DFT results

## nickel monoaluminide (#221), Co impurity, chemical-potential range limited by precipitation of the pure elements or by vacancies forming spontaneously, without other compounds as competing phases
RPBE on r²SCAN geometries results
remark: the same calculation in r2SCAN missed its lab check; this route is in doubt
equilibrium activation energy of diffusion by Ni vacancies, from its most stable site (Ni-rich): 3.86 eV
equilibrium activation energy of diffusion by Al vacancies, from its most stable site (Ni-rich): 2.59 eV
equilibrium activation energy of diffusion by Ni vacancies, from its most stable site (Al-rich): 2.82 eV
equilibrium activation energy of diffusion by Al vacancies, from its most stable site (Al-rich): 5.72 eV